[DFT (LDA)] V2AgO6 in #2, neutral vanadium-on-Ag antisite defect, supercell size: 36 atoms: calculated widest gap in the density of states around E_F = 0.496 eV, calculated E_LUMO − E_HOMO = 0.437 eV
[rev-vdW-DF2] ScTl2BiS4 in #10, substitutional Cl on the S site (Cl_S) (6-fold site), on 1 of 16 sublattice sites: calculated widest gap in the density of states around E_F = 0.591 eV, calculated E_LUMO − E_HOMO = 0.000 eV
[N12] MgV2O6 in C2/m (remark: doubtful: this method may have relaxed the cell to another structure than the given one): calculated widest gap in the density of states around E_F = 2.416 eV, calculated E_LUMO − E_HOMO = 2.416 eV
[HSEsol] InGaAl4P6 in #156, neutral Al monovacancy (V_Al) (site 2 of 4), supercell size: 36 atoms: calculated widest gap in the density of states around E_F = 0.864 eV, total magnetic moment per cell = 2.991 Bohr magnetons, maximum atom-resolved spin moment = 0.316 Bohr magnetons
[DSH] SnGe6STe6 in Cm: calculated widest gap in the density of states around E_F = 0.561 eV, calculated E_LUMO − E_HOMO = 0.561 eV
[DFT-HSE06] In2Al5As7 in #160, substitutional Zn on the In site (Zn_In) (site 1 of 2), on 1 of 6 sublattice sites: calculated widest gap in the density of states around E_F = 1.569 eV, calculated E_LUMO − E_HOMO = 0.000 eV
[DD-RSH-CAM] Rb2MnCl5Br in #107 (remark: doubtful): calculated widest gap in the density of states around E_F = 3.447 eV
[DD-r2SCANH] Ca2LuSbO6 in #148: calculated widest gap in the density of states around E_F = 6.934 eV, calculated E_LUMO − E_HOMO = 6.934 eV
[DFT-HSE06] MgCd5Se2Te4 in P3m1, Sb substituting for Te (site 3 of 4), 1 in 12 (remark: doubtful: the run may have ended in a false, metastable or unconverged electronic or spin state): calculated widest gap in the density of states around E_F = 1.034 eV, total magnetic moment per cell = 0.000 Bohr magnetons, maximum atom-resolved spin moment = 0.000 Bohr magnetons
[r2SCAN+D3(BJ)] Cu2MoCl6, neutral Cu vacancy in a sheet, 36-atom cell: calculated widest gap in the density of states around E_F = 1.196 eV, calculated E_LUMO − E_HOMO = 0.073 eV
[DFT-HSE06] GaAs (gallium arsenide), bromine on the arsenic site, 1 in 27: calculated widest gap in the density of states around E_F = 1.097 eV [experiment: undoped GaAs (F-43m): band gap = 1.35 eV (direct)]
[DFT-HSE06] In3GaAl2Sb6 in P2: calculated widest gap in the density of states around E_F = 0.872 eV, calculated E_LUMO − E_HOMO = 0.872 eV
[HSE06+D3(BJ)] ordered HfS0.75Se1.25 in #6, neutral Se monovacancy (V_Se) (site 2 of 5), supercell size: 24 atoms (remark: doubtful: the moment doesn't fit the electron count, so bands are partly filled on this k-mesh): calculated widest gap in the density of states around E_F = 0.439 eV, calculated E_LUMO − E_HOMO = 0.000 eV, total magnetic moment per cell = 1.5 Bohr magnetons, maximum atom-resolved spin moment = 0.207 Bohr magnetons
[DFT-HSE06] K3MoO3F3 in R3: calculated widest gap in the density of states around E_F = 5.729 eV, calculated E_LUMO − E_HOMO = 5.729 eV
[AK13] GaAl3P3As in Pm, neutral As vacancy, 32-atom cell (remark: doubtful): calculated widest gap in the density of states around E_F = 0.615 eV
[DFT-HSE06] ordered Hg0.125Zn0.875Se in #6, substitutional Sb on the Se site (Sb_Se) (site 3 of 8), on 1 of 16 sublattice sites (remark: doubtful: a missing or small moment may come from starting with too little spin, or none): calculated widest gap in the density of states around E_F = 0.838 eV, total magnetic moment per cell = 0.000 Bohr magnetons, maximum atom-resolved spin moment = 0.000 Bohr magnetons